Formula; Symmetry; Case; Functional; Remark; Surface formation energy [J m⁻²]
Cs2P3(0 0 1) surface; Fmmm, no. 69; -; r²SCAN; -; 0.2
LuFe6Sn6(20-21) surface; P6/mmm, no. 191; -; r²SCAN; -; 1.1
Al2SiSe; I-42d; (101) surface; r2SCAN+rVV10; may be polar; 1.0
YS2; P21/c; (100) surface; r²SCAN; -; 0.6
Ni5O4(AsO4)2(1 3 0) surface; C2/m, no. 12; -; r²SCAN; -; 1.2
Sr2AuIn5(0 0 1) surface; Cmcm, no. 63; -; r²SCAN; -; 0.6
Hg2CdS3(0 1 0) surface; Cc, no. 9; -; r2SCAN+rVV10; perhaps lowered by a distortion; 0.5
K2TeCl6; P21/c; (10-2) surface; r2SCAN+rVV10; -; 0.1
SrNiPdBi2(1 0 -1) surface; P2_1/m, no. 11; spin polarization neglected; r²SCAN; -; 0.7
SrB4S7(0 1 0) surface; Pmn2_1, no. 31; -; r²SCAN; -; 0.4
SrV2O5(0 2 1) surface; Pmmn, no. 59; -; r²SCAN; -; 0.8
TiRh; P4/mmm; (112) surface; r²SCAN; -; 2.0
K5Sc3F14(0 0 1) surface; P4/mnc, no. 128; -; r²SCAN; -; 0.4
MgAl2SnN4(1 1 1) surface; I-42m, no. 121; -; r²SCAN; may be polar; 2.5
LaMg2Ni9(11-20) surface; R-3m, no. 166; -; r²SCAN; -; 1.8
MoCoAs(1 1 1) surface; Pnma, no. 62; -; r²SCAN; -; 1.6
Pd2Ag5Au2(1 1 0) surface; P-1, no. 2; -; r²SCAN; -; 1.0
Cd2OTe(1 0 3) surface; I-42d, no. 122; -; r2SCAN+rVV10; -; 0.6
Bi2Ge3Se6(0001) surface; R3m, no. 160; -; r2SCAN+rVV10; -; 0.2
copper chromite (CuCr2O4); I4_1/amd, no. 141; (2 1 1)-oriented surface; r²SCAN; may be polar; 1.6
TiMnPt2(1 0 0) surface; I4/mmm, no. 139; -; r²SCAN; -; 2.2
Li2SO4·H2O; P21; (011) surface; r²SCAN; -; 0.3
Nb3Co3C; Fd-3m; (311) surface; r²SCAN; -; 2.8
NaSrBr3; R-3; (01-12) surface; r²SCAN; -; 0.2